Computed values

Crystal, Space group, Case, Functional, Remark, Result
rock-salt YN, Fm-3m, "Se substituting for N, 1 in 27", optB88-vdW, doubtful: it includes the strain energy of another functional's geometry, substitution energy 1.6 eV
Pd4ZrHf2As4, I-42m, -, r2SCAN meta-GGA, -, hole mass (harmonic mean over directions) 0.268 m_e
ordered CdSe0.6Te0.4, Imm2, -, r2SCAN meta-GGA, -, energy of formation -0.7 eV per atom
RhFeBaP2, I-4m2, "neutral antisite Rh on the Fe sublattice, 25-atom cell", r2SCAN meta-GGA, -, mean outward shift of the defect site's first shell of neighbours 0.118 Å; largest shift of a host atom 0.130 Å
Zn2IrSr (11-20), R-3m, 8.6 Å film, HSE03, doubtful: it includes the strain energy of another functional's geometry, surface energy 1.0 J/m²
PdPt, P-6m2, "neutral Pd vacancy, 36-atom cell, Pt-rich", DFT (PBEsol), -, defect formation energy 1.0 eV
AuBa2Se (100), Cmcm, 11.3 Å film, r2SCAN meta-GGA, doubtful, density of states within about 0.2 eV of the Fermi level 0.558 states/eV per atom
ZrBi3Ag3S8, R-3m, "neutral antisite Ag on the S sublattice (5-fold site), 30-atom cell, from the pure elements", SevenNet-0+D3(BJ) (machine-learned potential), -, defect formation energy 2.0 eV
infinite-layer CuCaO2, -, "Pt atom occupying a Ca lattice site, 1 in 8", MS2, doubtful: it includes the strain energy of another functional's geometry, substitution energy 7.7 eV
La5Sn2O12, C2/m, -, r2SCAN meta-GGA, -, density of states within about 0.4 eV of the Fermi level 0.834 states/eV per atom
CdO, I4/m, "(100) surface, 9.0 Å film", HISS, -, ionization potential 6.1 eV
ZnCu4Ca2Si3, P-4m2, "neutral antisite Zn on the Cu sublattice (site 2 of 3), 30-atom cell, from the pure elements", r2SCAN meta-GGA, -, defect formation energy 0.0 eV
Mg6SeSTe4, Cm, -, GW (G₀W₀@r2SCAN), -, calculated band gap 3.7 eV
SiSe2, P21/c, "Pd atom occupying a Si lattice site (site 2 of 2), 1 in 8", PET-OMat-S+D3(BJ) (machine-learned potential), -, substitution energy 2.0 eV
Ta5Si3, Fmmm, -, r2SCAN meta-GGA, -, density of states within about 0.4 eV of the Fermi level 0.343 states/eV per atom
MgZrSn, -, "(001) film, about 8 Å thick (on the ordered crystal's own axes)", DFT-LDA, -, density of states within about 0.2 eV of the Fermi level 0.851 states/eV per atom
Rb2Te5, C2/m, "(001) surface, 10.2 Å film", HSE06 hybrid DFT, -, electron affinity 2.4 eV
TaH2 (111), Fm-3m, 10.4 Å film, DFT-LDA, -, surface energy 1.4 J/m²
InZnGeAs3, Cm, -, HSE06 hybrid DFT, doubtful, calculated smallest direct gap 0.250 eV
Ga2In5P6As, R3m, "Zn atom occupying a Ga lattice site (next to 4 P), 1 in 6", HSE06 hybrid DFT, -, calculated widest gap near the Fermi level 0.967 eV; calculated gap between filled and empty levels 0.000 eV
Ni3Rb2S4 (110), Fmmm, 5.0 Å film, r2SCAN+rVV10, -, electron affinity 2.9 eV
Ag5Ti2 (110), I4/mmm, 8.2 Å film, HSE06 hybrid DFT, -, work function 3.9 eV
W2V, I4/mmm, -, DFT-LDA, -, energy of formation -0.1 eV per atom
MoTa3, -, "film, in (100) orientation,, about 9 Å thick ({110} on the underlying cubic axes), with W for the outermost Mo", HSE06 hybrid DFT, -, density of states within about 0.2 eV of the Fermi level 0.739 states/eV per atom
CoHfSi, Pnma, -, vdW-DF-C09, -, density of states within about 0.4 eV of the Fermi level 0.681 states/eV per atom
SnZnCa (001), Pnma, 15.9 Å film, HSE06 hybrid DFT, -, work function 2.4 eV
BaPd6Ge4, P-6m2, "In substituting for Ge (9-fold site), 1 in 12", DFT (PBEsol), -, density of states within about 0.4 eV of the Fermi level 0.426 states/eV per atom
α-PbO2, Pbcn, "P substituting for O, 1 in 16", HSE06 hybrid DFT, -, substitution energy 1.8 eV
Zr5Ga3, P63/mcm, -, DFT-LDA, -, density of states within about 0.4 eV of the Fermi level 1.017 states/eV per atom
CuLuO2 (11-20), R-3m, 5.1 Å film, HSE06 hybrid DFT, -, mean distance to the nearest neighbour 1.898 Å; distance between the film's outermost nuclei 3.253 Å; shortest distance between two atoms 1.811 Å
Pb3SnSe2Te2, P4mm, "Sb substituting for Sn, 1 in 4", r2SCAN+rVV10, -, lattice constant a 4.438 Å; lattice constant c 12.77 Å; mean distance from the doped site to its 6 nearest neighbours 3.111 Å; change in volume per atom -0.306 %
Pd2Mo, I4/mmm, -, DFT (PBEsol), -, density of states within about 0.4 eV of the Fermi level 0.734 states/eV per atom